Q: What does MS-B86bl give for W3VC2N2 in R-3m?
A: The calculated bandgap is 0.0 eV.